DFT results

atomic nitrogen incorporated interstitially just below the Si-terminated (10-12) facet of TaSi2, least tightly bound of 5 adsorbed N per cell (4.9 per nm²), incorporated at its most favorable site 2.15 to 4.3 Å into the slab, with the others kept on the surface
functional: rev-vdW-DF2
N local vibrational mode (LVM) frequency, lowest of three, host frozen: 336 cm^-1
median of the three nitrogen vibration frequencies in the rigid-lattice approximation: 637 cm^-1
highest of the three vibrational frequencies of N (host atoms fixed): 791 cm^-1